DFT-r2SCAN run on amorphous gallium-zinc oxide (5:1 Ga:Zn), 12 Zn atoms, non-defective cell, melt-quench realization 6 (remark: not checked against measurements; a learned potential made the glass) finished: initial-state Zn 1s core-level shift (CLS) from the mean binding energy of all Zn sites, averaged over the 6 with 4 O nearest neighbours = 0.08 eV, initial-state Zn 1s core-level shift (CLS) from the mean binding energy of all Zn sites, averaged over the 4 with 5 O nearest neighbours = -0.06 eV